Calculated properties

LDA on r2SCAN+rVV10 geometries gives the (010) 180° domain wall in orthorhombic Pca21 HfO2 (same tetragonal pattern in both domains, no polar-layer offset, -1.5% strain along a and 0% along b, both perpendicular to the polarization) (remark: not checked against measurements; may be far too low, as this method favours a form midway through the step) an E_m of the whole wall for one step, with O retained in its cation tetrahedron of 33.7 mJ/m².